At the PBE level, Sn3In [Pm-3m, No. 221] shows a mass per unit volume of 6.995 g cm⁻³, an avg. NN distance rNN of 3.406 angstrom, a cell length a of 4.817 angstrom and a mean bond length between the Sn site and its 12 nearest neighbours of 3.406 angstrom.
At the rev-vdW-DF2 level, GaB3N2P2 [P3m1, No. 156] shows a mass per unit volume of 2.831 g cm⁻³, an avg. NN distance rNN of 1.779 angstrom, a cell length a of 3.081 angstrom, a length of lattice vector c of 13.70 angstrom and a mean bond length between the Ga site and its 3 nearest neighbours of 1.779 angstrom.
According to PBEsol, PbReO3 [P63mc, No. 186] has a mass per unit volume of 9.284 g cm⁻³, an avg. NN distance rNN of 2.063 angstrom, a cell length a of 5.818 angstrom, a length of lattice vector c of 5.386 angstrom and a mean bond length between the Pb site and its 3 nearest neighbours of 2.325 angstrom.
At the PBEsol level, cubic Mo4GaSe8 (+2.4% (110) biaxial strain) shows a mass per unit volume of 6.769 g cm⁻³, an avg. NN distance rNN of 2.448 angstrom, a d_min(Mo–first shell) of 2.449 angstrom, a longest Mo bond length in the first coordination shell of 2.966 angstrom and an out-of-plane strain ε⊥ for the (110) orientation of -1.983 %.
At the PBE level, KLaCrO4 [I4mm] shows a mass per unit volume of 5.238 g cm⁻³, an avg. NN distance rNN of 2.096 angstrom, a cell length a of 3.844 angstrom, a length of lattice vector c of 12.61 angstrom and a mean bond length between the Cr site and its 6 nearest neighbours of 1.944 angstrom.
At the PBE level, Sn2ZnS3 [P3m1] shows a mass per unit volume of 3.689 g cm⁻³, an avg. NN distance rNN of 2.524 angstrom, a cell length a of 3.845 angstrom, a length of lattice vector c of 14.03 angstrom and a mean bond length between the Sn site and its 4 nearest neighbours of 2.949 angstrom.
According to PBEsol, LiZn4PBi2 [P4/mmm] has a mass per unit volume of 5.620 g cm⁻³, an avg. NN distance rNN of 2.616 angstrom, a cell length a of 4.272 angstrom, a length of lattice vector c of 11.61 angstrom and a mean bond length between the Zn site and its 9 nearest neighbours of 2.827 angstrom.
At the PBEsol level, γ-Co2SiO4 (+1.6% (110) biaxial strain) shows a mass per unit volume of 5.237 g cm⁻³, an avg. NN distance rNN of 1.777 angstrom, a d_min(Co–first shell) of 2.065 angstrom, a longest Co bond length in the first coordination shell of 2.109 angstrom and an out-of-plane strain ε⊥ for the (110) orientation of -1.549 %. Experiment gives unstrained Co2SiO4 (γ (spinel), Fd-3m) a density of 5.173 g/cm³ (296 K, X-ray diffraction).
At the PBE+D3(BJ) level, PtSnS2Se2 [P3m1] shows a mass per unit volume of 6.968 g cm⁻³, an avg. NN distance rNN of 2.546 angstrom, a cell length a of 3.710 angstrom, a length of lattice vector c of 10.71 angstrom and a mean bond length between the Pt site and its 6 nearest neighbours of 2.469 angstrom.
According to PBE, TaSbSe5 [I4mm] has a mass per unit volume of 3.515 g cm⁻³, an avg. NN distance rNN of 2.510 angstrom, a cell length a of 6.611 angstrom, a length of lattice vector c of 15.08 angstrom and a mean bond length between the Se site and its 2 nearest neighbours of 2.665 angstrom.
According to PBE, beta-TiPt has a mass per unit volume of 12.55 g cm⁻³, an avg. NN distance rNN of 2.753 angstrom, a cell length a of 3.179 angstrom and a mean bond length between the Ti site and its 8 nearest neighbours of 2.753 angstrom. Experimentally, it has a = 3.192 Å (B2).
At the PBE+D3(BJ) level, CdCaH2F2 [Cmmm, No. 65] shows a mass per unit volume of 3.804 g cm⁻³, an avg. NN distance rNN of 1.971 angstrom, a cell length a of 5.680 angstrom, a b lattice parameter of 7.134 angstrom, a length of lattice vector c of 4.148 angstrom and a mean bond length between the Ca site and its 6 nearest neighbours of 2.287 angstrom.
According to PBEsol, TaSbO5 [Pmc21, No. 26] has a mass per unit volume of 6.580 g cm⁻³, an avg. NN distance rNN of 1.936 angstrom, a cell length a of 3.840 angstrom, a b lattice parameter of 12.91 angstrom, a length of lattice vector c of 3.897 angstrom and a mean bond length between the Sb site and its 5 nearest neighbours of 1.959 angstrom.
According to r2SCAN+rVV10, W2MoO6 [P3m1, No. 156] has a mass per unit volume of 9.183 g cm⁻³, an avg. NN distance rNN of 2.030 angstrom, a cell length a of 2.808 angstrom, a length of lattice vector c of 14.82 angstrom and a mean bond length between the O site and its 3 nearest neighbours of 2.030 angstrom.
According to PBEsol, TiPd3Al2 [P-3m1, No. 164] has a mass per unit volume of 8.024 g cm⁻³, an avg. NN distance rNN of 2.648 angstrom, a cell length a of 4.349 angstrom, a length of lattice vector c of 5.321 angstrom and a mean radius of the first coordination shell around the palladium site of 2.796 angstrom.
At the LDA level, HgPbSTe [R3m] shows a mass per unit volume of 7.246 g cm⁻³, an avg. NN distance rNN of 2.733 angstrom, a cell length a of 4.223 angstrom, a length of lattice vector c of 25.26 angstrom and a mean radius of the first coordination shell around the lead site of 2.982 angstrom.
At the PBE level, PdNiSi [F-43m] shows a mass per unit volume of 7.312 g cm⁻³, an avg. NN distance rNN of 2.424 angstrom, a cell length a of 5.599 angstrom and a mean bond length between the Pd site and its 4 nearest neighbours of 2.424 angstrom.
At the PBE+D3(BJ) level, W2Re2S5Se3 [P3m1, No. 156] shows a mass per unit volume of 8.627 g cm⁻³, an avg. NN distance rNN of 2.440 angstrom, a cell length a of 3.230 angstrom, a length of lattice vector c of 24.23 angstrom and a mean bond length between the Re site and its 6 nearest neighbours of 2.392 angstrom.
According to PBEsol, MgPbSe2 [R-3m, No. 166] has a mass per unit volume of 6.642 g cm⁻³, an avg. NN distance rNN of 2.837 angstrom, a cell length a of 4.074 angstrom, a length of lattice vector c of 20.32 angstrom and a mean bond length between the Mg site and its 6 nearest neighbours of 2.770 angstrom.
According to PBE, B2 AlCo [Pm-3m] has a mass per unit volume of 6.152 g cm⁻³, an avg. NN distance rNN of 2.470 angstrom, a cell length a of 2.852 angstrom and a mean bond length between the Al site and its 8 nearest neighbours of 2.470 angstrom. Measurements on AlCo (Pm-3m) find a density of 6.14 g/cm³ (B2, from lattice parameters) and a = 2.864 Å (β, CsCl type).
At the rev-vdW-DF2 level, GeGa4Te7 [P-3m1] shows a mass per unit volume of 6.439 g cm⁻³, an avg. NN distance rNN of 2.831 angstrom, a cell length a of 4.127 angstrom, a length of lattice vector c of 21.76 angstrom and a mean bond length between the Ga site and its 6 nearest neighbours of 2.891 angstrom.
According to LDA, CdCuO2 [P3m1] has a mass per unit volume of 6.690 g cm⁻³, an avg. NN distance rNN of 1.976 angstrom, a cell length a of 3.265 angstrom, a length of lattice vector c of 5.591 angstrom and a mean bond length between the Cu site and its 4 nearest neighbours of 1.944 angstrom.
According to r²SCAN, La4Rh3 [I-43d] (+1% biaxial strain in the (110) plane) has a mass per unit volume of 7.845 g cm⁻³, an avg. NN distance rNN of 2.834 angstrom, a d_min(La–first shell) of 2.829 angstrom, a longest La bond length in the first coordination shell of 2.865 angstrom and an out-of-plane strain ε⊥ for the (110) orientation of -1.137 %.
According to PBEsol, B2 RuAl (+3% (001) biaxial strain) has a mass per unit volume of 7.801 g cm⁻³, an avg. NN distance rNN of 2.608 angstrom, a d_min(Ru–first shell) of 2.608 angstrom, a longest Ru bond length in the first coordination shell of 2.608 angstrom and an out-of-plane strain ε⊥ for the (001) orientation of -2.546 %. Measurements on unstrained RuAl (CsCl type (B2), Pm-3m) find a density of 7.87 g/cm³ (theoretical density).